At the r2SCAN level, substitutional C on Si sites at the (111) twin boundary of MnP-type NiSi (substituting for Si 1.6 Å from the boundary plane, one solute atom per 1.14 nm²) (remark: not checked against measurements) shows a segregation energy from a substitutional site in bulk NiSi (negative if bound) of 0.13 eV.